Calculated properties

- rutile SnO₂ (P4₂/mnm, No. 136), Mn substituting for Sn (Mn_Sn), total magnetic moment 3 μB for q = 0 and 4 μB for q = -1: hybrid DFT (HSE06) (remark: the carrier changes its orbital on the way; such barriers missed their lab check, and real ones can be far lower) classical electron capture barrier at charge 0 from the configuration coordinate diagram 0.09 eV, electron capture barrier from Marcus theory (initial charge state 0) 0.08 eV, hole capture barrier Eb (classical, CCD, initial charge state q = -1) 0.47 eV, Marcus hole-capture barrier, q = -1 0.36 eV
- β-Ga₂O₃ (C2/m, No. 12), Ca–vacancy complex (Ca_Ga–V_Ga), first Ga site 4-coordinate by O, mean 1.84 Å, second Ga site 6-coordinate by O, mean 2.00 Å, spin-only moments 0 μB (charge -2) and 1 μB (charge -3), charge -2 in a higher-lying local minimum: HISS (remark: one charge is never the lowest (negative U); may be a broken-symmetry spin state; the pair isn't bound at some charges; an unsure charge correction; the host also self-traps holes; from an extrapolated curve; such barriers missed their lab check, and real ones can be far lower) hole capture barrier Eb (classical, CCD, initial charge state q = -3) 0.16 eV
- cubic Y₂O₃ (Ia3̄, No. 206), Sb substituting for Y (Sb_Y), Y site, CN = 6 (O), d_avg = 2.28 Å, M = 1 μB (q = +1), 0 μB (q = 0): hybrid DFT (HSE06) (remark: one charge is never the lowest (negative U); the host also self-traps holes; such barriers missed their lab check, and real ones can be far lower) hole capture barrier Eb (classical, CCD, initial charge state q = 0) 0.39 eV, Marcus hole-capture barrier, q = 0 0.27 eV
- zinc-blende SiGe (F-43m), vacancy of Si next to interstitial H, an ordered alloy, net spin 0 μB at charge +1 and 1 μB at charge 0: HISS (remark: the carrier changes its orbital on the way; such barriers missed their lab check, and real ones can be far lower) hole capture barrier Eb (classical, CCD, initial charge state q = 0) 0.01 eV
- Si, Zn–F complex (Zn_Si–Fᵢ), total magnetic moment 2 μB for q = +1 and 1 μB for q = 0: hybrid DFT (HSE06) (remark: the spin is unsure; such barriers missed their lab check, and real ones can be far lower) hole capture barrier Eb (classical, CCD, initial charge state q = 0) 0.02 eV
- rhombohedral LaAlO₃ (R3̄c, No. 167), Ti substituting for Al (Ti_Al), total magnetic moment 0 μB for q = +1 and 1 μB for q = 0: DD-r²SCAN (remark: from an extrapolated curve; such barriers missed their lab check, and real ones can be far lower) classical electron capture barrier at charge +1 from the configuration coordinate diagram 0.14 eV
- ordered Hf₀.₅Zr₀.₅O₂ (Pc, No. 7), S substituting for O (S_O), on the O sublattice with 2 Hf and 1 Zr neighbours, average bond length 2.11 Å, total magnetization 1 μB for q = +3 and 0 μB for q = +2, in a metastable structure at q = +2: DD-r²SCAN (remark: one charge is never the lowest (negative U); the carrier changes its orbital on the way; from an extrapolated curve; such barriers missed their lab check, and real ones can be far lower) classical electron capture barrier at charge +3 from the configuration coordinate diagram 1.55 eV
- alpha-Al₂O₃, Be substituting for Al (Be_Al), total magnetic moment 3 μB for q = +2 and 2 μB for q = +1: HISS (remark: the spin is unsure; the carrier changes its orbital on the way; such barriers missed their lab check, and real ones can be far lower) hole capture barrier Eb (classical, CCD, initial charge state q = +1) 0.07 eV, Marcus hole-capture barrier, q = +1 0.06 eV
- monoclinic ZrO2 (P21/c), interstitial O, net spin 1 μB at charge +1 and 0 μB at charge 0: DFT (r2SCAN) (remark: one charge is never the lowest (negative U); one vibration describes it poorly; the host also self-traps holes; from an extrapolated curve; such barriers missed their lab check, and real ones can be far lower) hole capture barrier Eb (classical, CCD, initial charge state q = 0) 0.18 eV, Marcus hole-capture barrier, q = 0 0.18 eV
- anatase TiO2 (I41/amd), Al on Ti's site, net spin 1 μB at charge 0 and 0 μB at charge -1: DFT (r2SCAN) (remark: the same atoms are lower as another defect; the host also self-traps holes; from an extrapolated curve; such barriers missed their lab check, and real ones can be far lower) hole capture barrier Eb (classical, CCD, initial charge state q = -1) 0.14 eV, Marcus hole-capture barrier, q = -1 0.18 eV
- bixbyite In₂O₃, Se substituting for O (Se_O), total magnetic moment 0 μB for q = +4 and 1 μB for q = +3: DFT (r2SCAN) (remark: it has rearranged away from the named sites; one charge is never the lowest (negative U); from an extrapolated curve; such barriers missed their lab check, and real ones can be far lower) classical electron capture barrier at charge +4 from the configuration coordinate diagram 0.20 eV, electron capture barrier from Marcus theory (initial charge state +4) 0.16 eV
- Si₂N₂O (Cmc2₁, No. 36), O-on-N antisite (O_N), total magnetic moment 0 μB for q = +1 and 1 μB for q = 0: hybrid DFT (HSE06) (remark: one charge is never the lowest (negative U); one vibration describes it poorly; from an extrapolated curve; such barriers missed their lab check, and real ones can be far lower) classical electron capture barrier at charge +1 from the configuration coordinate diagram 0.35 eV, electron capture barrier from Marcus theory (initial charge state +1) 0.12 eV, Marcus hole-capture barrier, q = 0 0.18 eV